Calculated properties

Task: estimate the DFT (r2SCAN) result for LaRhSb (Pnma, orthorhombic).
Answer: N(EF) divided by the mean N(E) on the emptier side 1.45 and electronic density of states (DOS) averaged over the emptier side 0.52 per eV per atom

Task: estimate the DFT (r2SCAN) result for TiWMoOs (F-43m).
Answer: N(EF) divided by the mean N(E) on the emptier side 0.41 and electronic density of states (DOS) averaged over the emptier side 0.66 per eV per atom

Task: estimate the DFT (r2SCAN) result for MoReOsAl (F-43m).
Answer: N(EF) divided by the mean N(E) on the emptier side 0.64 and electronic density of states (DOS) averaged over the emptier side 0.57 per eV per atom

Task: estimate the DFT (r2SCAN) result for Ta3VMo2Os2 (R3m, rhombohedral).
Answer: N(EF) divided by the mean N(E) on the emptier side 0.43 and electronic density of states (DOS) averaged over the emptier side 0.62 per eV per atom

Q: What does DFT (r2SCAN) give for full-Heusler Ru2VGa?
A: The N(EF) divided by the mean N(E) on the emptier side is 0.23 and the electronic density of states (DOS) averaged over the emptier side is 0.57 per eV per atom.

Task: estimate the DFT (PBE) result for LaScAs2 (R-3m, rhombohedral).
Answer: N(EF) divided by the mean N(E) on the emptier side 0.37 and electronic density of states (DOS) averaged over the emptier side 0.34 per eV per atom

Q: What does DFT (r2SCAN) give for WRu3Ga2 (P-3m1, trigonal)?
A: The N(EF) divided by the mean N(E) on the emptier side is 0.050 and the electronic density of states (DOS) averaged over the emptier side is 0.46 per eV per atom.

Q: What does DFT (r2SCAN) give for Cs3Ta2Te6 (Cm, monoclinic)?
A: The N(EF) divided by the mean N(E) on the emptier side is 0.27 and the electronic density of states (DOS) averaged over the emptier side is 0.46 per eV per atom.

Task: estimate the DFT (r2SCAN) result for TmTa2Ru4Ga (P4/mmm).
Answer: N(EF) divided by the mean N(E) on the emptier side 0.22 and electronic density of states (DOS) averaged over the emptier side 0.46 per eV per atom

Task: estimate the DFT (r2SCAN) result for B2 RhAl (Pm-3m, cubic).
Answer: N(EF) divided by the mean N(E) on the emptier side 1.22 and electronic density of states (DOS) averaged over the emptier side 0.18 per eV per atom

Task: estimate the DFT (r2SCAN) result for LaPd2Ga3 (P6/mmm, hexagonal).
Answer: N(EF) divided by the mean N(E) on the emptier side 1.20 and electronic density of states (DOS) averaged over the emptier side 0.31 per eV per atom

Q: What does DFT (r2SCAN) give for L12 LaPd3 (Pm-3m, cubic)?
A: The N(EF) divided by the mean N(E) on the emptier side is 1.66 and the electronic density of states (DOS) averaged over the emptier side is 0.14 per eV per atom.